crystal; space group; system; method; result
Li2CsH6N3; Cmcm; germanium substitutional on nitrogen (5-fold site), 1 of 12 replaced; HSE03; "calculated widest DOS gap near the Fermi level E_F 1.680 eV; calculated HOMO-LUMO energy gap ΔE_HL 1.680 eV; M_tot per cell 1 μ_B; maximum local spin moment 0.339 μ_B"
Pt2Hf2Se3Te5; P1; vanadium substitutional on platinum (site 2 of 2), 1 of 4 replaced; vdW-DF2; "D(E) averaged from about 0.4 eV below to about 0.4 eV above E_F 0.315 states/eV per atom; degree of spin polarisation around E_F 32.39 %; M_tot per cell 1.242 μ_B; maximum local spin moment 1.574 μ_B"
ScLaC; Pmmn; yttrium substitutional on lanthanum, 1 of 12 replaced; AM05; D(E) averaged from about 0.4 eV below to about 0.4 eV above E_F 0.960 states/eV per atom
Cu4Hf3Ge2; P-62m; -; HSE06; D(E) averaged from about 0.4 eV below to about 0.4 eV above E_F 0.242 states/eV per atom
tantalum diboride (TaB2); I4_1/amd; (100) slab, 9.5-Å-thick slab; HISS; D(E) averaged from about 0.2 eV below to about 0.2 eV above E_F 0.168 states/eV per atom
Zn3CdS2Se2; P-4m2; neutral cadmium self-interstitial, 32-atom supercell; r²SCAN; "calculated widest DOS gap near the Fermi level E_F 0.873 eV; calculated HOMO-LUMO energy gap ΔE_HL 0.689 eV"
Cu2Ba3Si4; C2/m; (110) slab, 7.7-Å-thick slab; PET-OMat-S (machine-learned potential); surface energy 0.63 J/m^2
MoW3Ru10Cu2; Imm2; -; HSE06; E_form 0.01 eV atom⁻¹